DFT results

Formula; Space group; System; Theory; Remark; Result
MnFeSSe; -; sheet, -1.2% uniaxial strain in its plane, at right angles to a shortest lattice vector; DFT (LDA); doubtful; net magnetization 0.31 μB per atom
TaVC2; P-6m2; at 3 GPa; DFT (PBE); -; "density of states at the Fermi level 0.407 states/eV per atom; mean carrier speed at the Fermi energy 4.450 10⁵ m/s"
CdNiTiTe₄; -; sheet, +1% biaxial strain in its plane; PET-OMat-S (machine-learned potential); -; "strain energy per atom 0.982 meV atom⁻¹; mean in-plane 2D stress (positive = tensile) 0.860 N/m"
Mn₂AsCl; P4mm, No. 99; +4.5% shear strain between [110] and [001]; rev-vdW-DF2; -; "average nearest-neighbour interatomic distance 2.418 Å; shortest center-to-vertex distance in the As coordination polyhedron 2.449 Å; distance from arsenic to the furthest atom in its first coordination sphere 2.456 Å"